Within r²SCAN+rVV10, V(110) on Ca-ended CaZrO3(010) (orthorhombic perovskite structure) (remark: this method failed a lab check: a work of adhesion's change between two substrates) is found to have a work of separation of 1.64 J m-2, a metal–substrate work of adhesion Wa (not exceeding 2σ_metal) of 1.64 J m-2 and a contact angle of 116 °.

Within r²SCAN+rVV10, rhombohedral BaTiF6(11-20) grown on tetragonal SrCu2O2(101) is found to have a work of separation of 0.607 J m-2, a shortest interfacial contact distance of 2.12 Å and an interface dipole (ID) of 1.37 eV.